Compound	Symmetry	Method	Result
C20H8N2S4	P21/c	r2SCAN+rVV10	energy above the hull (EAH) 227 meV/atom; cohesive energy 5.63 eV per atom; crystal density 1.73 g/cm^3
Sr10Fe10O29	Pmmm	r2SCAN+U	density of states at the Fermi level 0.10 per eV per atom